DFT results

Within rev-vdW-DF2, O3* on hfac-precovered Ir(211) (1.6 hfac/nm²) (1.82 nm² cell, hfac: hexafluoroacetylacetonate) (remark: an adsorbed state may be short-lived; only a state on top of the layer, and a chemisorbed one may have been missed; it may split as it lands) is found to have a longest O-O bond length within the adsorbate of 1.29 Å.